Computed values

Crystal & Symmetry & System & Method & Energy relative to the Pm ordering with 50% unlike pairs [meV/atom] \\
\hline
ordered MoS$_{1.25}$Se$_{0.75}$ & Pm & Pm configuration, 55% heteroatomic pairs & PBE+D3(BJ) & -1.656 \\
Sn4S5Se3 & Pm & Pm order with 46% unlike pairs & r2SCAN+D3(BJ) & 0.663 \\